DFT results

When a defect pair of a gallium-on-arsenic antisite defect and substitutional nitrogen on the arsenic site in zinc-blende AsGa (F-43m) (charge +1, spin 1/2, about C1 symmetry, nucleus: As with 4 Ga at 2.44 to 2.46 Å, 4.06 Å from the atom with the most spin) is calculated with r2SCAN on HSE06 geometries (remark: the isotropic part lacks core polarization; in a test radical the isotropic part was over 25% off the all-electron value), the ⁷⁵As isotropic hyperfine coupling constant a_iso is 28.2 MHz and the ⁷⁵As anisotropic hyperfine constant b (A∥ = a + 2b) is 13.6 MHz.